compound  symmetry  system  functional  remark  result
4H-CSi  P6_3mc, no. 186  hydrogen-carbon pair (H_i–C_Si), at a hexagonal (h) Si lattice site, total spin moment 0 μB in the +1 charge state and 1 μB in the 0 charge state, a metastable rather than ground state in the +1 charge state  HISS  such values missed their lab check  relaxation energy in charge state +1, from the equilibrium geometry of charge state 0 0.38 eV; Huang–Rhys factor for lattice relaxation after the charge-state change 0 → +1, evaluated in charge state +1 4.3; effective phonon energy ħΩ in charge state +1, along the +1/0 configuration coordinate 82 meV; relaxation energy in charge state 0, from the equilibrium geometry of charge state +1 0.37 eV; Huang–Rhys factor for lattice relaxation after the charge-state change +1 → 0, evaluated in charge state 0 4.3; effective phonon energy ħΩ in charge state 0, along the +1/0 configuration coordinate 80 meV
gas-phase dissociation Ti(OiPr)3⁻ → Ti(OiPr)2⁻ + OiPr  -  -  ωB97M-V//ωB97X-D3(BJ)  not checked against measurements  ΔE of dissociation at 0 K 4.17 eV
gas-phase dissociation SiF(NHMe)⁺ → Si(NHMe)⁺ + F  -  -  ωB97M-V//ωB97X-D3(BJ)  not checked against measurements  ΔE of dissociation at 0 K 3.71 eV
gas-phase dissociative ionization e⁻ + Mg(NH2)(OiPr) → Mg(NH2)⁺ + OiPr + 2 e⁻  -  -  CCSD(T)//ωB97X-D3(BJ)  not checked against measurements  reaction threshold energy from thermochemistry at 0 K 11.39 eV